{"compound": "substitutional tantalum (Ta_Hf) near the interface in an amorphous HfO2-on-SiO2 stack, both layers amorphous", "system": "d = 0.1 Å from interface 2 into a-HfO2, local coordination 7 × O", "method": "TASK", "remark": "one site in one model; shallow levels aren't counted; includes a wider rearrangement of the stack", "stable charge state at the a-HfO2 VBM [e]": 1, "stable defect charge for the Fermi level at the bottom of the conduction band of amorphous HfO2 [e]": -4}
{"compound": "interstitial-type O defect near the boundary of non-crystalline HfO2 on non-crystalline Al2O3", "system": "host a-Al2O3, depth from interface 2: 5.1 Å, bonded neighbors: 2 O at q = +2, 3 Al at q = -2", "method": "r2SCAN", "remark": "one site in one model; shallow levels aren't counted; includes a wider rearrangement of the stack; the defect moves or rebonds away from this site", "stable charge state at the a-HfO2 VBM [e]": 0.00, "stable defect charge for the Fermi level at the bottom of the conduction band of amorphous HfO2 [e]": -2}